First-principles data

Task: estimate the DFT-PBEsol result for Hf<sub>2</sub>MnRh (P4/mmm).
Answer: elastic stiffness c13 123.7 GPa, elastic stiffness c33 335.9 GPa, elastic stiffness c44 66.51 GPa, Voigt-Reuss-Hill Poisson ratio ν<sub>VRH</sub> 0.317, aggregate compressional wave velocity V<sub>P</sub> 4.713 km s⁻¹ and v<sub>t</sub> (polycrystal) 2.439 km s⁻¹

Task: estimate the DFT-PBEsol result for Zr<sub>5</sub>NbAu<sub>2</sub> (P-4m2).
Answer: bulk modulus B<sub>0</sub> 141 GPa